PBEsol gives CsRb3P2I10 in Pmm2, orthorhombic (remark: without LO-TO splitting) a highest optical phonon frequency at Γ of 327 1/cm.